Calculated properties

| Formula | Symmetry | Case | Functional | Remark | Result |
|---|---|---|---|---|---|
| 4H-SiC | P63mc | Cl on C's site next to Ga on Si's site, 4H polytype, charge 0, on the Si site with 4 C at 1.89 to 1.90 Å and the C site with 4 Si at 1.88 to 1.90 Å | DFT (r2SCAN) | such values missed their lab check; the frozen core may make Si's shifts 10 to 20% too large | initial-state Si 2p binding-energy shift from the perfect crystal (one atom 2.8 Å from the defect's centre, the lower in value of 2 sorts there) 0.93 eV; initial-state Si 2p binding-energy shift from the perfect crystal (one atom 2.8 Å from the defect's centre, the higher in value of 2 sorts there) 1.00 eV; initial-state Si 2p binding-energy shift from the perfect crystal (one atom 3.1 Å from the defect's centre) -0.58 eV; initial-state Si 2p binding-energy shift from the perfect crystal (mean over 3 atoms 3.8 Å from the defect's centre) -0.03 eV |
| alpha-quartz SiO2 | P3221 | Ga on Si's site next to Mg on Si's site, charge -1 | DFT (r2SCAN) | such values missed their lab check | initial-state Si 2p binding-energy shift from the perfect crystal (one atom 4.6 Å from the defect's centre) -1.56 eV; initial-state O 1s binding-energy shift from the perfect crystal (one atom 4.6 Å from the defect's centre) -0.92 eV |